{"formula": "Sr9Lu2Bi2Se9", "sg": "C2/m", "xc": "HSE06 hybrid DFT", "theoretical band gap [eV]": 1.59}
{"formula": "MgAl6As4Se4", "sg": "I-42m", "xc": "HSE06 hybrid DFT", "theoretical smallest direct gap [eV]": 2.53}
{"formula": "SrRuSi", "sg": "P4/nmm", "xc": "DFT (PBEsol)", "ΔH_f [eV/atom]": -0.59}
{"formula": "Mg5Cd3Hf4O16", "sg": "C2", "xc": "r2SCAN meta-GGA", "bulk modulus K [GPa]": 144}